{"compound": "Ti7RuO16", "space_group": "Immm, #71", "method": "r2SCANh", "magnetization M [μB per atom]": 0.00}
{"compound": "CdZnSeS", "space_group": "I212121, #24", "method": "r2SCAN", "magnetization M [μB per atom]": 0.00}
{"compound": "Sr3Sn2O7", "space_group": "Cmcm, #63", "method": "r2SCAN", "ρ_calc [g/cc]": 5.97, "E_compound − E_competing phases [meV atom⁻¹]": 1, "crystal binding energy relative to isolated atoms [eV/atom]": 5.22}
{"compound": "Mn6AlSi (112)", "space_group": "C2/m, #12", "method": "r2SCAN", "specific surface energy [J/m^2]": 1.66}
{"compound": "La20Ag3AuS32", "space_group": "I-4, #82", "method": "r2SCANh", "mean atomic volume [A^3/atom]": 23.8}
{"compound": "ScZr3N4", "space_group": "Pm-3m", "system": "(100) surface", "method": "RPBE", "RPBE ΔE_ads(*H) [eV]": -0.11, "RPBE ΔE_ads(*N) [eV]": 0.78, "RPBE adsorption energy difference E_ads(H) − E_ads(N) [eV]": -0.888}
{"compound": "La3SnO6", "space_group": "R-3, #148", "system": "antimony substitutional on tin", "method": "the study of a defect (r2SCAN, against HSE06's band edges)", "formation energy of the defect with the Fermi level at mid-gap, under growth conditions that favour it [eV]": 0.52}
{"compound": "NaSbP2S6", "space_group": "P21", "method": "r2SCAN+rVV10", "formation energy from the elements [eV/atom]": -0.53}
{"compound": "CdAsP", "space_group": "C2", "method": "HSE06", "calculated bandgap energy [eV]": 1.21}
{"compound": "BaLaGa3O7", "space_group": "Cmm2", "method": "r2SCAN", "magnetization M [μB per atom]": 0.00}
{"compound": "ordered Zr0.5Ti1.5As (001)", "space_group": "I4mm, #107", "method": "the study of adsorption in HSE06 (starting from r2SCAN's structures)", "hydrogen adsorption energy calculated with the HSE06 hybrid functional [eV]": -0.686}
{"compound": "CaCd15Be8O24", "space_group": "P1", "method": "r2SCANh", "mean atomic volume [A^3/atom]": 12.0}